Simulation summary

hexagonal Ti$_6$Al$_2$C (No. 189)
functional: DFT-PBEsol
formation energy from the elements: -0.37 eV atom⁻¹

tetragonal RbMgAgTe$_2$ (No. 119)
functional: PET-OMat-S (machine-learned potential)
formation energy from the elements: -0.78 eV atom⁻¹

MgPbSi2Sb4 (I-4)
functional: DFT-r2SCAN
remark: doubtful: it relaxed to a cell whose proportions differ from the given one's by over 8%
formation energy from the elements: 0.07 eV atom⁻¹

orthorhombic BeCd$_3$Se$_2$Te$_2$ (No. 25)
functional: TM
formation energy from the elements: -0.39 eV atom⁻¹

cubic Cu$_5$Sn (No. 216)
functional: DFT-r2SCAN
formation energy from the elements: 0.09 eV atom⁻¹

monoclinic NaSbO$_2$ (No. 15)
functional: PBEsol+D3(BJ)
remark: doubtful: it includes the strain energy of another functional's geometry
formation energy from the elements: -1.62 eV atom⁻¹

trigonal Ti$_2$PtS$_4$Se$_2$ (No. 156)
functional: r2SCAN+rVV10
formation energy from the elements: -1.16 eV atom⁻¹

Be4IrTl (F-43m)
functional: MS2
remark: doubtful: it includes the strain energy of another functional's geometry
formation energy from the elements: -0.02 eV atom⁻¹

monoclinic HfSn$_2$Se$_6$ (No. 12)
functional: rVV10
formation energy from the elements: -0.59 eV atom⁻¹

rhombohedral As$_2$SSe$_2$ (No. 166)
functional: DFT (LDA)
remark: doubtful: it includes the strain energy of another functional's geometry
formation energy from the elements: -0.16 eV atom⁻¹

monoclinic SnGe$_3$S$_8$ (No. 12)
functional: r2SCAN+D3(BJ)-ATM+SOC
formation energy from the elements: -0.39 eV atom⁻¹

Mg2CdZnSe4 (P3m1)
functional: DFT-PBEsol
formation energy from the elements: -0.90 eV atom⁻¹